* CaPdBr6 (space group R-3), Ir substitutional on Pd (Ir_Pd), 1 in 4: DFT-PBEsol (remark: doubtful: it includes the strain energy of another functional's geometry) energy of substitution 0.11 eV